Q: What does r²SCAN+rVV10 give for (cyclopentadienyl)tris(dimethylamido)hafnium adsorbed on a full inhibitor layer of iodoethane (bound by EtI → C2H5* + I*; 1.7 per nm²) on amorphous HfO2 surface with an OH density of 6.7 nm⁻² (A = 1.19 nm² per cell) (remark: one patch of a glass that a learned potential made)?
A: The nearest-neighbour distance from the molecule's H to surface Hf is 3.21 Å, the z(Hf, precursor) − z(top heavy atom, undisturbed layer) is 2.0 Å and the Bader charge of the adsorbate is 0.01 e.